| compound | space group | system | method | index of refraction at λ = 589 nm (if hν is below the direct bandgap) | birefringence at 589 nm (if below the direct band gap) |
|---|---|---|---|---|---|
| AgHfF5 | I-4 | gap: HSE06, wavelength: 589, thickness: 500 | PBEsol with independent particles and HSE06's gap, at 589 nm | 1.49 | 0.056 |